DFT results

GGA-PBEsol run on Mg4ZnO5 in #166, at a pressure of 6 GPa finished: lowest optical phonon at the zone centre (negative if imaginary) = 115.0 cm⁻¹, mean lattice thermal conductivity at 300 K = 18.00 W/(m K), lattice thermal conductivity across the c axis at 300 K = 22.06 W/(m K), lattice thermal conductivity along the c axis at 300 K = 9.874 W/(m K), mean lattice thermal conductivity at 300 K with a single isotope of each element = 19.21 W/(m K)
AM05 run on Mg3Zn4S7 in #160 finished: mean electron mass = 0.20 m_e